## CGeSiSn (11-20) surface (space group R3m), film thickness 5.6 Å
DFT (PBEsol) results
surface energy σ: 1.24 J/m²

## CaGaGe (space group P63/mmc), aluminum replacing germanium (Al_Ge), substitution level 1/12
DFT (PBEsol) results
substitutional energy: 0.64 eV

## S4SeTeZn6 (space group R3)
DFT (PBEsol) results
ΔH_f: -0.70 eV/atom

## NbO8SnV2 (space group Immm)
r2SCAN+rVV10 results
calculated energy band gap: 0.00 eV